Computed values

monoclinic Ni8SbP2 in C2/m, No. 12; r²SCAN; theoretical SOC-corrected band gap: 0.00 eV
tetragonal La2Ni3Ga4Al in P-4m2, No. 115; r²SCAN; unscreened free-electron (Drude) plasma energy: 3.93 eV; smallest principal value of unscreened ħω_p: 2.47 eV; lowest plasmon energy: 13.60 eV; localized surface plasmon resonance quality factor −ε_1/ε_2 at 633 nm: 0.27; absorptance averaged over the solar spectrum in the opaque limit: 41 %; luminous transmittance T_lum for a 10 nm thin film: 32 %
monoclinic Ag2PS5 in Cm, No. 8; r2SCAN+rVV10; C_abs/V of a small sphere in water (400–700 nm): 6.2 μm²/μm³; C_abs/V of a small sphere in water (700–1350 nm): 6.6 μm²/μm³
triclinic K2TiSi6O15 in P-1, No. 2; r²SCAN; absolute value of the nuclear quadrupole coupling constant of titanium: 12.2 MHz; frequency of the uppermost Ti NQR line: 2.57 MHz
tetragonal LaTiNbGe2 in I-4m2, No. 119; r²SCAN; shear modulus μ: 54.5 GPa; elastic modulus: 139 GPa; Poisson coefficient: 0.28; crystal density: 6.79 g/cc; bulk modulus (K): 105 GPa; elastic anisotropy index Aᵁ: 1.5
monoclinic CuNpSe2 in P21/c, No. 14; r²SCAN; DOS-weighted average of E − E_VBM over occupied Se 4p states: -3.55 eV
tetragonal Y2Cu4SnGe3 in P-4m2, No. 115; r²SCAN; cell volume per atom: 17.6 A^3/atom
orthorhombic HfRhAs in Pnma, No. 62; r²SCAN; absorptance averaged over the solar spectrum in the opaque limit: 47 %; luminous transmittance T_lum for a 10 nm thin film: 21 %; spectral extent of optical hyperbolicity: 0.00 eV; mean imaginary part of the interband dielectric function from 800 to 2500 nm: 24
orthorhombic EuMn2GeN in Cmcm, No. 63; r²SCAN; total magnetic moment per atom: 1.29 Bohr magnetons per atom
monoclinic Ba2Pt6ZnAs in C2/m, No. 12; r²SCAN; wavelength of the dip in R(λ): 720 nm; reflectance at the dip minimum: 47 %
orthorhombic Sr2RhAu in Amm2, No. 38; r²SCAN; shortest Rh–Au bond length: 2.71 Å; shortest Sr–Rh bond length: 3.19 Å; shortest Sr–Au bond length: 3.20 Å
ScTeI in Pmmn; HSE06; theoretical minimum direct band gap: 1.43 eV; theoretical SOC-corrected band gap: 1.17 eV; theoretical direct gap E_g,dir with spin-orbit coupling included: 1.20 eV